Computed values

Compound; Space group; Case; Functional; Result
ordered AlSb0.25As0.75 (100); P-43m, #215; top layer a half-occupied layer of Al, then 2 As and, on the other side, top layer a half-occupied layer of Al, then SbAs; r2SCAN+rVV10; "γ_avg 1.16 J m⁻²; isotropic part of the mean tensile surface stress 0.1 N/m"
CaTiF5 (110); C2/c, #15; top layer F, then F and F and, on the other side, top layer F, then F and Ca; r2SCAN+U; "γ_avg 0.74 J m⁻²; energy of filled surface states above the top of the valence band 0.61 eV; isotropic part of the mean tensile surface stress 0.2 N/m"
Ag3BiSe4; C2/m; (100) surface, ending in Se over 2 Ag and, on the other side, ending in AgBiSe2 over Se; r2SCAN; "γ_avg 0.39 J m⁻²; isotropic part of the mean tensile surface stress 1.3 N/m"
Cd2GeSiP4 (101); I-4, #82; top layer a half-occupied layer of P, then Cd; r2SCAN; "γ_avg 0.89 J m⁻²; energy of filled surface states above the top of the valence band 0.23 eV; energy of the lowest unoccupied surface state below the CBM 0.93 eV; isotropic part of the mean tensile surface stress 1.5 N/m"
Y3Ni4B4C3 (101); I4/mmm, #139; top layer Y, then Ni, B, C and Y and, on the other side, top layer Ni, then B, C and Y; r2SCAN; "γ_avg 2.38 J m⁻²; isotropic part of the mean tensile surface stress 0.8 N/m"
HfTi4N4 (110); I4/m, #87; top layer Hf, then TiN and, on the other side, top layer TiN, then TiN and TiN; r2SCAN; "γ_avg 2.32 J m⁻²; isotropic part of the mean tensile surface stress 2.5 N/m"
antiperovskite Sr3SnO; Pm-3m; (111) surface, ending in O over Sr3Sn and, on the other side, ending in Sr3Sn over O; r2SCAN+rVV10; "γ_avg 1.19 J m⁻²; isotropic part of the mean tensile surface stress -0.3 N/m"
mohite (Cu2SnS3); -; (110) slab, top layer Cu, then S, Cu and S and, on the other side, top layer S, then Cu; r2SCAN; "γ_avg 0.44 J m⁻²; isotropic part of the mean tensile surface stress -0.1 N/m"